tetragonal KLaRu2O6 (P4/mmm, tetragonal) by SevenNet-l3i5 (machine-learned potential) => wavenumber of the lowest-lying optical phonon at the Brillouin zone centre (negative if imaginary) 41.21 cm-1